We ran PBE0-D3(BJ) on the gas-phase reaction TeI → Te + I (remark: spin-orbit coupling is treated only roughly) and found that its initial-state Te-I bond length for the ligand that is lost is 2.644 angstrom, its total Wiberg-Mayer bond index to the leaving ligand is 1.20, its relaxed force constant (1/compliance constant) of the scissile bond is 190 N/m, its net Bader charge on the leaving group in the reactant is -0.16 e and its vertical electronic dissociation energy (unrelaxed fragments) is 221 kJ/mol.